- C₁₂H₈FeN₁₀ in C2/m, monoclinic: r2SCAN+rVV10 shifted to the HSE06 gap threshold energy for direct absorption of 1 per micrometer 3.03 eV, calculated absorption edge offset above Eg 0.13 eV, threshold energy for direct absorption of 10 per micrometer 3.09 eV, optical absorption coefficient for vertical transitions at a wavelength of 589 nm 0.00 per μm, η_max of an ideal 0.5 μm thick solar cell (direct transitions only) 4.2 %
- ULi₂NaCl₆ in R3, rhombohedral: r2SCAN+U shifted to the HSE06 gap threshold energy for direct absorption of 1 per micrometer 3.48 eV, calculated absorption edge offset above Eg 0.01 eV, threshold energy for direct absorption of 10 per micrometer 3.77 eV, optical absorption coefficient for vertical transitions at a wavelength of 589 nm 0.00 per μm, η_max of an ideal 0.5 μm thick solar cell (direct transitions only) 1.3 %
- C₁₃H₁₅NO₆ in P1̄, triclinic: r2SCAN+rVV10 shifted to the HSE06 gap threshold energy for direct absorption of 1 per micrometer 3.87 eV, calculated absorption edge offset above Eg 0.16 eV, threshold energy for direct absorption of 10 per micrometer 4.71 eV, optical absorption coefficient for vertical transitions at a wavelength of 589 nm 0.00 per μm, η_max of an ideal 0.5 μm thick solar cell (direct transitions only) 0.1 %
- PaK₃F₈ in I4/mmm, tetragonal: r2SCAN shifted to the HSE06 gap threshold energy for direct absorption of 1 per micrometer 6.92 eV, calculated absorption edge offset above Eg 0.17 eV, threshold energy for direct absorption of 10 per micrometer 7.00 eV, optical absorption coefficient for vertical transitions at a wavelength of 589 nm 0.00 per μm, η_max of an ideal 0.5 μm thick solar cell (direct transitions only) 0.0 %
- Li2PaTaO6 in P21/c: r2SCAN shifted to the HSE06 gap threshold energy for direct absorption of 1 per micrometer 5.15 eV, calculated absorption edge offset above Eg 0.27 eV, threshold energy for direct absorption of 10 per micrometer 5.55 eV, optical absorption coefficient for vertical transitions at a wavelength of 589 nm 0.00 per μm, η_max of an ideal 0.5 μm thick solar cell (direct transitions only) 0.0 %
- InBaF₅ in Immm, orthorhombic: r2SCAN shifted to the HSE06 gap threshold energy for direct absorption of 1 per micrometer 7.82 eV, calculated absorption edge offset above Eg 0.63 eV, threshold energy for direct absorption of 10 per micrometer 8.35 eV, optical absorption coefficient for vertical transitions at a wavelength of 589 nm 0.00 per μm, η_max of an ideal 0.5 μm thick solar cell (direct transitions only) 0.0 %
- SrCrSn2F8 in Pmmm: r2SCAN+U shifted to the HSE06 gap threshold energy for direct absorption of 1 per micrometer 4.04 eV, calculated absorption edge offset above Eg 0.40 eV, threshold energy for direct absorption of 10 per micrometer 5.16 eV, optical absorption coefficient for vertical transitions at a wavelength of 589 nm 0.00 per μm, η_max of an ideal 0.5 μm thick solar cell (direct transitions only) 0.1 %
- CuBa₂F₇ in C2/c, monoclinic: r2SCAN shifted to the HSE06 gap threshold energy for direct absorption of 1 per micrometer 2.95 eV, calculated absorption edge offset above Eg 0.02 eV, threshold energy for direct absorption of 10 per micrometer 3.68 eV, optical absorption coefficient for vertical transitions at a wavelength of 589 nm 0.00 per μm, η_max of an ideal 0.5 μm thick solar cell (direct transitions only) 3.1 %